Simulation summary

## Zr<sub>2</sub>CoGe [Pmn2<sub>1</sub>]
r²SCAN results
n(Ge 4p) per atom summed over filled states: 3.2
germanium 4p band centre (filled states only, Fermi level at zero): -3.03 eV

## Rb<sub>2</sub>H<sub>2</sub>Cl<sub>3</sub>F [Fmm2]
r²SCAN results
n(F 2p) per atom summed over filled states: 5.6
centre of gravity of the occupied F 2p states with respect to the top of the valence band: -4.07 eV

## Li<sub>4</sub>Cu<sub>3</sub>Cr<sub>3</sub>Te<sub>2</sub>O<sub>16</sub> [P1]
r2SCAN+U results
n(Cu 3d) per atom summed over filled states: 9.2
centre of gravity of the occupied Cu 3d states with respect to the top of the valence band: -3.76 eV
n(Cr 3d) per atom summed over filled states: 4.0
centre of gravity of the occupied Cr 3d states with respect to the top of the valence band: -2.74 eV
n(Te 5s) per atom summed over filled states: 0.7
centre of gravity of the occupied Te 5s states with respect to the top of the valence band: -10.69 eV

## melilite-type La<sub>2</sub>Be<sub>2</sub>GeO<sub>7</sub>
r²SCAN results
n(La 5d) per atom summed over filled states: 1.1
centre of gravity of the occupied La 5d states with respect to the top of the valence band: -2.35 eV
n(La 4f) per atom summed over filled states: 0.2
centre of gravity of the occupied La 4f states with respect to the top of the valence band: -1.52 eV
n(Ge 4s) per atom summed over filled states: 0.6
centre of gravity of the occupied Ge 4s states with respect to the top of the valence band: -7.32 eV

## Au4Sn2Sb [P21/m]
r²SCAN results
n(Au 5d) per atom summed over filled states: 9.7
gold 5d band centre (filled states only, Fermi level at zero): -4.77 eV
n(Sn 5s) per atom summed over filled states: 1.7
tin 5s band centre (filled states only, Fermi level at zero): -6.98 eV
n(Sn 5p) per atom summed over filled states: 2.6
tin 5p band centre (filled states only, Fermi level at zero): -3.66 eV

## C7H11N3O3 [P-1]
r2SCAN+rVV10 results
n(C 2p) per atom summed over filled states: 2.5
centre of gravity of the occupied C 2p states with respect to the top of the valence band: -6.05 eV
n(H 1s) per atom summed over filled states: 0.5
centre of gravity of the occupied H 1s states with respect to the top of the valence band: -6.96 eV
n(O 2p) per atom summed over filled states: 5.0
centre of gravity of the occupied O 2p states with respect to the top of the valence band: -4.36 eV

## CsNpF<sub>4</sub> [Pnma]
r2SCAN+U results
n(F 2p) per atom summed over filled states: 5.6
centre of gravity of the occupied F 2p states with respect to the top of the valence band: -5.38 eV

## KLi3O2 [P21/c]
r²SCAN results
n(K 3p) per atom summed over filled states: 6.0
centre of gravity of the occupied K 3p states with respect to the top of the valence band: -13.12 eV
n(O 2p) per atom summed over filled states: 5.5
centre of gravity of the occupied O 2p states with respect to the top of the valence band: -0.87 eV

## Ta<sub>12</sub>Sn<sub>3</sub>As [Pmmm]
r²SCAN results
n(As 4s) per atom summed over filled states: 1.5
arsenic 4s band centre (filled states only, Fermi level at zero): -12.31 eV
n(As 4p) per atom summed over filled states: 3.6
arsenic 4p band centre (filled states only, Fermi level at zero): -4.70 eV

## Cs3Rb3MnCl8 [R-3m]
r2SCAN+U+rVV10 results
n(Cs 5p) per atom summed over filled states: 6.0
centre of gravity of the occupied Cs 5p states with respect to the top of the valence band: -6.91 eV
n(Rb 4p) per atom summed over filled states: 6.0
centre of gravity of the occupied Rb 4p states with respect to the top of the valence band: -9.25 eV
n(Mn 3d) per atom summed over filled states: 5.2
centre of gravity of the occupied Mn 3d states with respect to the top of the valence band: -2.42 eV

## Cr<sub>2</sub>RuIr<sub>5</sub> [Amm2]
r²SCAN results
n(Cr 3d) per atom summed over filled states: 5.1
chromium 3d band centre (filled states only, Fermi level at zero): -2.43 eV
n(Ru 4d) per atom summed over filled states: 7.2
ruthenium 4d band centre (filled states only, Fermi level at zero): -3.27 eV
n(Ir 5d) per atom summed over filled states: 7.8
iridium 5d band centre (filled states only, Fermi level at zero): -3.94 eV

## MnCu<sub>6</sub>Ge<sub>2</sub> [C2/m]
r²SCAN results
n(Ge 4p) per atom summed over filled states: 3.4
germanium 4p band centre (filled states only, Fermi level at zero): -3.85 eV